[r²SCAN] SrIn3Sn (space group Cmcm): reflectance (450 nm) = 65 %, reflectance (550 nm) = 63 %, reflectance (633 nm) = 59 %, reflectance (650 nm) = 59 %
[r²SCAN] CoCuSe₄ (space group P2₁/c, no. 14): quadrupole coupling size (Co) = 21.7 MHz, highest NQR line (Co) = 4.53 MHz
[r²SCAN] Sr3PdSn3Ge2 (space group P-62m): interband ε2 (3 eV) = 10, interband ε2 (5 eV) = 6.9
[r²SCAN] Fe2CoPdPt4 (space group P4mm): field gradient Vzz (Co) = -5.99 ×10²¹ V/m², field gradient's asymmetry (Co) = 0.00, quadrupole coupling size (Co) = 60.8 MHz, highest NQR line (Co) = 13.0 MHz, field gradient Vzz (Pd) = -0.51 ×10²¹ V/m², field gradient's asymmetry (Pd) = 0.00
[r²SCAN] YNiSn (space group P-62m): colour CIELAB (L*) = 75, colour CIELAB (a*) = 8, colour CIELAB (b*) = 1, colour CIELAB (C*) = 8
[r²SCAN] Hf6FeTe2 (space group P-62m): states at the Fermi level per eV per atom of its element (Hf 5d) = 0.56, states at the Fermi level per eV per atom of its element (Fe 3d) = 0.70, states at the Fermi level per eV per atom of its element (Te 5s) = 0.009, states at the Fermi level per eV per atom of its element (Te 5p) = 0.038
[r²SCAN] Sc2Pt3CuSi4 (space group P-4m2): resistivity times mean free path along worst axis = 13.8 ×10⁻¹⁶ Ω m²
[r2SCAN+U] Y2CoGeO6 (space group P21/c): electrons per atom (filled shells, Ge 4p) = 0.9, band centre from the valence band top (filled shells, Ge 4p) = -5.14 eV, electrons per atom (filled shells, O 2p) = 5.0, band centre from the valence band top (filled shells, O 2p) = -2.91 eV